[DD-PBE0 on HSE06 geometries] AlN, carbon substitutional on aluminum, charge -2, spin 1/2, about Cs symmetry, nucleus: Al with 4 N at 1.88 to 1.95 Å, 3.15 Å from the atom with the most spin, mean of 2 alike (remark: this charge is never the stable one): quadrupole coupling eQVzz/h of ²⁷Al = -3.67 MHz, net spin on the atom (in its Voronoi cell) = 0.013 electrons